First-principles data

Calculations on a Zn atom (in CH3Zn; bonded to C, and to 2 O of the surface) of reacted ZnMe2 (split into CH3Zn (on O) and CH3 (on In)) on InGaZnO$_{4}$ (amorphous, bare surface) (0.86 nm⁻² coverage) with PBEsol ΔSCF on r2SCAN+rVV10 geometries (remark: not checked against measurements; one small patch, and a learned potential made the glass; other products may be lower) yield a core-level Zn 2p3/2 binding-energy shift (relative to Zn bonded to 2 C in gaseous ZnMe2) of -1.45 eV.
Calculations on a surface Zn atom (bonded to 3 O, and to O of the adsorbate; 1.4 Å below the adsorbate-free surface's top heavy atom) beside the adsorbed product of the step OH* + CF3COOH → O2CCF3* + H2O on hydroxylated wurtzite ZnO(0001), with 5.6 bridging OH per nm² (coverage 0.92 per nm²) with r2SCAN ΔSCF on r2SCAN+rVV10 geometries (remark: its lab check passed, but had no case like this; the slab has an unscreened polarization field; the slab's own field lowers the top's lines by roughly 0.2 eV against the substrate's; the product may have lower forms) yield a core-level Zn 2p3/2 binding-energy shift (relative to the substrate's own line) of 0.16 eV and an initial-state part of the Zn 2p3/2 shift (relative to the substrate's own line) of 0.00 eV.